Simulation summary

We ran r2SCAN+D4 on As4Se3 [R-3m] and found that its formation energy from the elements is -0.06 eV atom⁻¹.